Simulation summary

Within r²SCAN + Landauer transport, Sc in bcc Mo (at the Σ13 (431)[1̄11] STGB) (replacing Mo, 0.99 solute atoms per nm²) (remark: this method missed its lab check on pure metals' clean boundaries; may not be converged) is found to have an impurity-induced excess boundary resistance (resistance × area) of 0.021 fΩ m², an areal resistance of 0.831 fΩ m², a mean electron reflectivity of 49.6 % and a Landauer conductance per unit area of 0.5971 ×10¹⁵ S/m².
Within r²SCAN ΔSCF on r²SCAN+rVV10 geometries, an O atom (in CH3O; bonded to C, and to 2 In of the surface) of the adsorbed product of the step OH* + MeOH → OMe* + H2O on hydroxyl-terminated bixbyite In₂O₃(111) with 3.4 bridging OH groups per square nanometer (0.56 nm⁻² coverage) (remark: not checked against measurements; the product may have lower forms) is found to have a chemical shift ΔE_b of the O 1s binding energy relative to O bound to H and C in gaseous methyl alcohol of -4.03 eV, an initial-state part of the O 1s shift (relative to O bonded to H and C in gaseous MeOH) of -1.04 eV and a final-state (screening) part of the O 1s shift (relative to O bonded to H and C in gaseous MeOH) of -2.99 eV.
the reaction cyclo[CH(SiI₃)CHCHCHCH]* → cyclo[CH(SiI₂)CHCHCHCH]* + I* on Ni/Si-terminated NiSi(010) (axes b < a < c) was studied in harmonic transition-state theory on optB88-vdW//rev-vdW-DF2 (remark: the same calculation in rev-vdW-DF2 missed its lab check on barriers; a bond is so stretched that an adsorbate may be little more than its pieces), where its log₁₀(k_−1/s⁻¹), reverse step, per site with θ = 1 for each reacting adsorbate, T = 300 °C equals -3.5.
A Mg_Al-Hf_Al pair in theta-aluminum oxide (ground-state configuration in each charge state) was studied in HSEsol (remark: not checked against measurements), where its algebraically smallest eigenvalue of P_ij, the elastic dipole tensor, in the 0 charge state (positive if the crystal expands) equals 17.7 eV, its P_2 (q = 0), elastic dipole tensor eigenvalue with P_1 ≤ P_2 ≤ P_3 (positive for expansion) equals 20.7 eV and its P_1 in the 0 charge state (elastic dipole principal values ordered P_1 ≥ P_2 ≥ P_3, positive for dilatation of the crystal) equals 21.9 eV.